Calculated properties

amorphous Al2O3 with 7.2 OH/nm², reaction WOCl4 → WOCl3* + Cl* (with one of the surface's O pulled off it and onto the W in the product's settled form), slab cell with a surface area of 1.11 nm² by rev-vdW-DF2//r2SCAN+rVV10 (remark: r2SCAN+rVV10 missed its lab check on barriers; a higher saddle may lie on the way; one patch of a glass that a learned potential made; other bonds change too; the slab has a lower form) -> ΔETS (vs. separated reactants) -0.85 eV